| Crystal | Case | Functional | Remark | log10 k_des(200 °C) in s⁻¹ | log10 k_des(300 °C) in s⁻¹ | log10 k_des(400 °C) in s⁻¹ |
|---|---|---|---|---|---|---|
| N2 adsorbed on Ni/Si-terminated NiSi(010) (axes b < a < c) | - | detailed balance with unit sticking on rev-vdW-DF2 | this method missed its lab check on binding energies | 12.0 | 12.5 | 12.8 |
| SiCl2I2 adsorbed on Si-terminated PtSi(011) (axes b < a < c) | - | detailed balance with unit sticking on optB88-vdW//rev-vdW-DF2 | the same calculation in rev-vdW-DF2 missed its lab check on binding energies; a pose with a barely broken bond is lower; some starts fell apart, so it may be short-lived | 10.3 | 11.4 | 12.2 |
| SiBr3N(CH3)2/t-WSi2(112) (Si-terminated) | - | detailed balance with unit sticking on optB88-vdW//rev-vdW-DF2 | the same calculation in rev-vdW-DF2 missed its lab check on binding energies | 7.7 | 9.6 | 11.0 |
| Al(CH3CH(CH2)CH3)2(Me-amd) adsorbate on the (Al,Sc)-terminated Al3Sc(111) slab | Me-amd: N,N'-dimethylacetamidinate | detailed balance with unit sticking on optB88-vdW//rev-vdW-DF2 | the same calculation in rev-vdW-DF2 missed its lab check on binding energies | 3.6 | 6.6 | 8.7 |